First-principles data

Task: estimate the r2SCAN meta-GGA result for TlCuF3 (I4/mcm).
Answer: mean atomic volume 14 Å3/atom

Task: estimate the PET-OMat-S (machine-learned potential) result for Y₃Ag₃Si₂Ge (P6̄2m).
Answer: mean atomic volume 20 Å3/atom

Task: estimate the r2SCAN meta-GGA result for Cs₂NaMnH₆ (P3̄m1).
Answer: mean atomic volume 19 Å3/atom

Q: What does SevenNet-0 (machine-learned potential) give for SrTeF6 (C2/m)?
A: The mean atomic volume is 21 Å3/atom.

Task: estimate the HSE06 hybrid DFT result for Cs₂ScInO₄ (P2/m).
Answer: mean atomic volume 17 Å3/atom

Task: estimate the DFT (PBEsol) result for ThPtIn (P6̄2m).
Answer: mean atomic volume 23 Å3/atom

Q: What does r2SCAN+SOC give for Rh₄Cu (I4/m)?
A: The mean atomic volume is 13 Å3/atom.

Q: What does r2SCAN meta-GGA give for Sr₂Ca₂MgZn₃ (Fmmm)?
A: The mean atomic volume is 28 Å3/atom.